DFT results

compound  symmetry  system  theory  remark  electron affinity χ [eV]  observed
Bi1 Ge1 Sb1 Te4  R3m, #160  2D sheet, layer number N = 1  hybrid DFT (HSE06)  doubtful  4.80  -
Ge1 Sn1  Imm2, #44  (010)-oriented surface, 13.1 Å slab, dangling bonds saturated with H  DFT (PBE)  -  4.27  -
BN  P-6m2  sheet, 2 layers  DFT (LDA)  doubtful  1.86  BN (cubic, F-43m): electron affinity -0.3 eV
HfSSe  C2/m  sheet, 2 layers  r2SCAN+rVV10  -  5.13  -